Computed values

Crystal  Space group  Method  Remark  Mixing enthalpy with respect to Cmcm ThTlAuSe3 and Cmcm ThTlAuS3 [meV/atom]
Th2Tl2Au2Se5S  Amm2  r2SCAN  doubtful: it includes the strain energy of another functional's geometry  2.114